Calculated properties

We ran r2SCAN meta-GGA on Y3Ru2Ge3 (Cmcm) and found that its nearest neighbours (Ru–Ge) is 2.43 Å and its nearest neighbours (Y–Ge) is 2.94 Å.
When C₁₇H₁₂N₂O₃ (Cc, No. 9) is calculated with r2SCAN+rVV10, the nearest neighbours (H–N) is 1.02 Å, the nearest neighbours (H–O) is 1.02 Å, the nearest neighbours (C–H) is 1.08 Å, the nearest neighbours (C–O) is 1.22 Å, the nearest neighbours (C–N) is 1.33 Å and the nearest neighbours (C–C) is 1.37 Å.